First-principles data

| Compound | Symmetry | Functional | Minimum direct G0W0 band gap (r2SCAN starting point) [eV] | E$_g$,dir − E$_g$ (G0W0 on r2SCAN) [eV] |
|---|---|---|---|---|
| LiN$_3$Si$_2$ | Cmc2$_1$, No. 36 | G0W0 from r2SCAN | 7.88 | 0.45 |
| Na3Y(BO3)2 | P21/c | G0W0 from r2SCAN | 6.69 | 0.00 |